rVV10 gives C6H6In2F2O4 (P-1) (at 1 GPa) (remark: doubtful) a hole mass (harmonic mean over directions) of 2.555 m_e.

LDA predicts that C5FeO5 (C2/c) (at 1 GPa) (remark: doubtful) has a hole mass (harmonic mean over directions) of 6.188 m_e.

HSE06 gives β-cristobalite silicon(IV) oxide (No. 122) (+2.4% biaxial strain in the (100) plane) (remark: doubtful: two programs disagree under PBEsol) a hole mass (harmonic mean over directions) of 1.991 m_e.

WC predicts that bcc argon (remark: doubtful) has a hole mass (harmonic mean over directions) of 3.649 m_e.

PBEsol gives LaGaN2 (No. 152) (-1.2% uniaxial strain along [0001]) a hole mass (harmonic mean over directions) of 1.314 m_e, an energy relative to the unstrained cell of 1.153 meV/atom and a uniaxial stress, positive in tension of -2.005 GPa.

r2SCAN predicts that BiScOS2 (No. 129) (remark: doubtful) has a hole mass (harmonic mean over directions) of 1.328 m_e.

LDA predicts that C8H12S4 (No. 2) (at 0.5 GPa) has a hole mass (harmonic mean over directions) of 1.925 m_e.

AM05 gives Cd4Zn2S3Te3 (No. 156) (remark: doubtful: the gap is so narrow that the bands may be inverted) a hole mass (harmonic mean over directions) of 0.261 m_e.